DFT results

formula; symmetry; theory; electron effective mass m* [m₀]
Zn₅S₂SeTe₂; I-4m2, tetragonal; r²SCAN+rVV10; 0.15
RbHg2InTe4; I222; rev-vdW-DF2; 0.24